With hybrid DFT (HSE06), we obtain for the (100) surface of MgZn2S2Se (Imm2) (3.9 Å film) an average nearest-neighbor distance of 2.294 Å, a slab thickness between the outermost nuclei of 2.570 Å and a closest atom–atom distance of 2.251 Å. With hybrid DFT (HSE06), we obtain for the (010) facet of Ca6S5 (C2/m) (film thickness 17.9 Å) an average nearest-neighbor distance of 2.793 Å, a slab thickness between the outermost nuclei of 16.03 Å and a closest atom–atom distance of 2.745 Å. With DFT-PBEsol, we obtain for the (001) facet of PtCu5Zn6 (Immm) (film thickness 5.7 Å) an average nearest-neighbor distance of 2.535 Å, a slab thickness between the outermost nuclei of 3.980 Å and a closest atom–atom distance of 2.483 Å. Calculations on the (100) facet of Sr2Cu3O5 (Cmmm) (film thickness 7.8 Å) with DFT (r2SCAN) yield an average nearest-neighbor distance of 1.996 Å, a slab thickness between the outermost nuclei of 6.158 Å and a closest atom–atom distance of 1.844 Å. Calculations on the (110) facet of B2NP (Pmc21) (film thickness 12.5 Å) with hybrid DFT (HSE06) yield an average nearest-neighbor distance of 1.642 Å, a slab thickness between the outermost nuclei of 11.34 Å and a closest atom–atom distance of 1.411 Å. Calculations on the (110) facet of AgCu2GaS4 (Pmn21) (film thickness 9.7 Å) with DFT (r2SCAN) yield an average nearest-neighbor distance of 2.253 Å, a slab thickness between the outermost nuclei of 9.277 Å and a closest atom–atom distance of 2.172 Å. With DFT (r2SCAN), we obtain for the (10-10) facet of Ti2Ni3Cu3 (R32) (film thickness 3.9 Å) an average nearest-neighbor distance of 2.359 Å, a slab thickness between the outermost nuclei of 2.607 Å and a closest atom–atom distance of 2.305 Å. Calculations on the (0001) facet of Ce3Rh2 (R-3) (film thickness 10.6 Å) with DFT-PBEsol yield an average nearest-neighbor distance of 2.647 Å, a slab thickness between the outermost nuclei of 9.454 Å and a closest atom–atom distance of 2.521 Å. Calculations on the (100) facet of EuRh2Ge2 (I4/mmm) (film thickness 6.2 Å) with DFT-PBEsol yield an average nearest-neighbor distance of 2.553 Å, a slab thickness between the outermost nuclei of 4.290 Å and a closest atom–atom distance of 2.380 Å. Calculations on the (100) surface of Ni5Ge (Cmmm) (5.3 Å film) with DFT (r2SCAN) yield an average nearest-neighbor distance of 2.413 Å, a slab thickness between the outermost nuclei of 3.699 Å and a closest atom–atom distance of 2.385 Å. With DFT-PBEsol, we obtain for the (100) facet of LaSc2Rh9 (C2/m) (film thickness 8.4 Å) an average nearest-neighbor distance of 2.590 Å, a slab thickness between the outermost nuclei of 6.655 Å and a closest atom–atom distance of 2.471 Å. Calculations on the (0001) facet of Mg3Ag2Ga4Al2 (P-3m1) (film thickness 12.2 Å) with DFT (r2SCAN) yield an average nearest-neighbor distance of 2.649 Å, a slab thickness between the outermost nuclei of 9.853 Å and a closest atom–atom distance of 2.540 Å. With DFT-PBEsol, we obtain for a (110)-oriented film of CrAl (around 11 angstroms thick, outermost aluminum swapped out for gallium) (remark: doubtful) an average nearest-neighbor distance of 2.408 Å, a vertical distance between the top and bottom atoms of 9.872 Å and a shortest interatomic distance between a substituted site and the remainder of the film of 2.585 Å. Calculations on the (100) surface of CoPtCu (I4mm) (5.3 Å film) with DFT-PBEsol yield an average nearest-neighbor distance of 2.399 Å, a slab thickness between the outermost nuclei of 3.812 Å and a closest atom–atom distance of 2.175 Å. Calculations on the (110) facet of ordered Mg0.5Zn0.5Hf0.5Zr0.5 (P4mm) (film thickness 4.4 Å) with DFT (r2SCAN) yield an average nearest-neighbor distance of 2.794 Å, a slab thickness between the outermost nuclei of 2.300 Å and a closest atom–atom distance of 2.753 Å. With DFT (r2SCAN), we obtain for the (10-10) facet of AuCu2InSn4 (P-3m1) (film thickness 11.3 Å) an average nearest-neighbor distance of 2.676 Å, a slab thickness between the outermost nuclei of 9.951 Å and a closest atom–atom distance of 2.629 Å.